Simulation summary

Formula; Case; Method; Remark; Quadrupole coupling C_Q of ¹⁷O [MHz]
amorphous InGaZnO4; "O atom (bonded to 1 In, 1 Ga and 1 Zn; to 1 In, 1 Ga and 2 Zn without the defect; 2.93 Å from the defect) at an O vacancy (charge +2; the missing O was bonded to 1 Ga and 2 Zn; nearest metals Zn at 2.3 Å, Zn at 3.0 Å, Ga at 3.4 Å, Zn at 3.5 Å and Ga at 3.6 Å)"; LAK on r2SCAN geometries; "such values missed their lab check; a learned potential made the glass; includes a lasting rearrangement of the glass"; 2.63